DFT results

Calculations on an adsorbed Pd monomer on the p(2×2) buckled-dimer phase of clean Si(100) with transition-state theory on rev-vdW-DF2 with r²SCAN+rVV10's prefactor (remark: the same calculation in r2SCAN+rVV10 missed its lab check on barriers) yield a rate per path of hopping in the second easiest direction (25 °C) of 2000 s⁻¹, a rate per path of hopping in the second easiest direction (100 °C) of 130000 s⁻¹, a rate per path of hopping in the second easiest direction (250 °C) of 1.4e+07 s⁻¹ and a rate per path of hopping in the second easiest direction (400 °C) of 1.9e+08 s⁻¹.

With transition-state theory on PBEsol, we obtain for one adsorbed Co atom on an Mo(100) substrate (remark: the same calculation in r2SCAN+rVV10 missed its lab check on barriers; functionals disagree on its spin) a rate per path of hopping in the second easiest direction (25 °C) of 1.2e-10 s⁻¹, a rate per path of hopping in the second easiest direction (100 °C) of 4.1e-06 s⁻¹, a rate per path of hopping in the second easiest direction (250 °C) of 0.59 s⁻¹ and a rate per path of hopping in the second easiest direction (400 °C) of 430 s⁻¹.